Simulation summary

According to r2SCAN, ZrFeB₄ [Pbam] has a Zr-site Vzz of -2.19 ×10²¹ V/m², a η of the EFG at Zr of 0.08, a magnitude of the Zr quadrupole coupling constant of 9.33 MHz, a highest Zr NQR frequency of 2.80 MHz, a Fe-site Vzz of 0.57 ×10²¹ V/m² and a η of the EFG at Fe of 0.42.
At the r2SCAN level, ordered Hf₁.₅Ti₀.₅N [Amm2] shows a 450 nm reflectance of 46 %, a 550 nm reflectance of 44 %, a 633 nm reflectance of 43 % and a 650 nm reflectance of 43 %.
At the r2SCAN level, Ni₃Pt₃Sn₂ [Pmmm] shows a density of states at the Fermi level of 0.33 per eV per atom.
According to r2SCAN+U, RhTiF₆ [P1̄] has a mean Bader charge on rhodium atoms of 1.41 e, a mean Bader charge on titanium atoms of 2.56 e and a mean Bader charge on fluorine atoms of -0.66 e.